Calculations on tetragonal yttrium orthoniobate(001) (8.2 Å film) with r²SCAN+D3(BJ) yield a valence band maximum below the vacuum level of 7.57 eV.
With HSEsol, we obtain for the (110) surface of Cs2ZrCl6 in Fm-3m (14.6 Å film) a valence band maximum below the vacuum level of 8.13 eV.